{"formula": "GeSiC3", "sg": "Cm", "case": "neutral Ge vacancy defect (Vac_Ge) (site 1 of 2), 50-site supercell", "xc": "DFT (LDA)", "density of states within about 0.4 eV of the Fermi level [states/eV per atom]": 0.124}
{"formula": "MoNi8", "sg": "I4/mmm", "case": "neutral H interstitial, 27-atom cell", "xc": "DFT-r2SCAN", "density of states within about 0.4 eV of the Fermi level [states/eV per atom]": 1.138}
{"formula": "Pt2Si3", "sg": "P63/mmc", "xc": "DFT (LDA)", "density of states within about 0.4 eV of the Fermi level [states/eV per atom]": 0.274}
{"formula": "V3WMn4", "sg": "Pmmm", "xc": "DFT-r2SCAN", "density of states within about 0.4 eV of the Fermi level [states/eV per atom]": 0.587}
{"formula": "ordered Hf0.25Zr1.75S", "sg": "Cmc21", "case": "two solute atoms far from each other", "xc": "DFT (LDA)", "density of states within about 0.4 eV of the Fermi level [states/eV per atom]": 0.588}
{"formula": "Ba5V5O14", "sg": "P-3m1", "case": "N substituting for O (2-fold site), 1 in 14", "xc": "DFT-HSE06", "remark": "doubtful: the cell isn't fully relaxed", "density of states within about 0.4 eV of the Fermi level [states/eV per atom]": 0.003, "net spin moment of the cell [μB]": 6, "largest spin moment on one atom [μB]": 2.214}
{"formula": "HfIn2", "sg": "P4/mmm", "xc": "r²SCAN+D3(BJ)", "density of states within about 0.4 eV of the Fermi level [states/eV per atom]": 0.642}
{"formula": "ZrV2Ga4", "sg": "I4/mmm", "case": "Sc-for-Zr substitution (Sc_Zr), 1 out of 4", "xc": "DFT-r2SCAN", "density of states within about 0.4 eV of the Fermi level [states/eV per atom]": 0.450}
{"formula": "WAl3", "sg": "C2/m", "xc": "v2-sregTM", "density of states within about 0.4 eV of the Fermi level [states/eV per atom]": 0.174}
{"formula": "Zr2S3", "sg": "C2/m", "case": "neutral S vacancy defect (Vac_S) (site 2 of 2), 30-site supercell", "xc": "HSE12", "density of states within about 0.4 eV of the Fermi level [states/eV per atom]": 0.253}
{"formula": "Hf2Ti2S5Se3", "sg": "Pm", "case": "Cl substituting for Se (site 1 of 3), 1 in 6", "xc": "rVV10", "density of states within about 0.4 eV of the Fermi level [states/eV per atom]": 0.413}
{"formula": "HfAuAl", "sg": "P31m", "case": "neutral Hf vacancy defect (Vac_Hf), 27-site supercell", "xc": "HSE12s", "density of states within about 0.4 eV of the Fermi level [states/eV per atom]": 0.330}
{"formula": "AlB2-type scandium diboride", "case": "C-for-B substitution (C_B), 1 out of 16", "xc": "DFT (LDA)", "density of states within about 0.4 eV of the Fermi level [states/eV per atom]": 0.300}
{"formula": "Ni3AuInBi", "sg": "P3m1", "case": "Hg-for-In substitution (Hg_In), 1 out of 6", "xc": "r²SCAN+rVV10", "density of states within about 0.4 eV of the Fermi level [states/eV per atom]": 0.553}
{"formula": "Nb4WSi3", "sg": "I4/mcm", "xc": "DFT-PBEsol", "density of states within about 0.4 eV of the Fermi level [states/eV per atom]": 0.564, "shear modulus (Hill average) [GPa]": 120.4, "Young's modulus (Hill average) [GPa]": 305.9, "elastic constant C11 [GPa]": 412.7, "elastic constant C12 [GPa]": 148.4, "elastic constant C13 [GPa]": 118.6}
{"formula": "VNbW2O10", "sg": "P4mm", "case": "neutral W self-interstitial (W_i), 28-site supercell", "xc": "DFT-PBEsol", "remark": "doubtful: the moment doesn't fit the electron count, so bands are partly filled on this k-mesh", "density of states within about 0.4 eV of the Fermi level [states/eV per atom]": 0.273, "spin polarisation near the Fermi level [%]": 3.56, "net spin moment of the cell [μB]": 1.311, "largest spin moment on one atom [μB]": 0.591}